GGA-PBE gives 2H-Si$_{0.5}$Ge$_{0.5}$ (-1% [1$\bar{1}$00] uniaxial strain) a strain averaged over the two transverse directions of 0.172 %.

r²SCAN predicts that ordered AlAs$_{0.5}$Sb$_{0.5}$ (R3m, #160) (-1% [11$\bar{2}$0] uniaxial strain) has a strain averaged over the two transverse directions of 0.237 %.

GGA-PBEsol predicts that Ru$_{3}$CoAl$_{6}$ (P3m1, #156) (+0.5% [1$\bar{1}$00] uniaxial strain) has a strain averaged over the two transverse directions of -0.151 %.

GGA-PBE predicts that InGaAl2O6 (R3) (-1.6% uniaxial strain along [0001]) has a strain averaged over the two transverse directions of 0.331 %.

GGA-PBE predicts that NiAs-type molybdenum mononitride (P6$_{3}$/mmc, #194) (+1.5% [1$\bar{1}$00] uniaxial strain) has a strain averaged over the two transverse directions of -0.365 %.

GGA-PBE predicts that CaMgCuS$_{3}$ (P$\bar{6}$, #174) (+1% [0001] uniaxial strain) has a strain averaged over the two transverse directions of -0.154 %.

GGA-PBE predicts that ZrNbO4 (P4/mmm) (+1.6% uniaxial strain along [001]) has a strain averaged over the two transverse directions of -0.314 %.

GGA-PBE gives ordered PbS$_{0.75}$Se$_{0.25}$ (R$\bar{3}$m, #166) (-1.6% [0001] uniaxial strain) a strain averaged over the two transverse directions of 0.539 %.